Computed values

When a defect pair of a substitutional W impurity at the Hf site and a substitutional S impurity at the O site in monoclinic HfO2 (P21/c, #14) (charge +1, spin 1/2, on the O site with 4 Hf at a mean 2.20 Å, about C1 symmetry, nucleus: O with 1 W at 1.95 Å and 2 Hf at 2.10 Å, 1.95 Å from the atom with the most spin) is calculated with PBEsol on HSE06 geometries, the Fermi contact hyperfine coupling a_iso of ¹⁷O is 1.01 MHz, the anisotropic ¹⁷O hyperfine coupling constant b (A∥ = a + 2b) is -4.92 MHz and the Voronoi atomic spin population ρ is 0.037 electrons.